Calculated properties

Task: estimate the r2SCAN molecular dynamics result for one impact of a neutral 25 eV Kr atom on m-HfO2(-111) fluorinated to 18.3 F atoms/nm² (perpendicular incidence, target point 0.1 Å from the highest Hf, line 0.54 Å from F lying 1.8 Å above the top and 0.10 Å from Hf lying at the top, substrate at 0 K) (remark: one trajectory, not a mean).
Answer: energy of the most energetic F recoil in the target 10.07 eV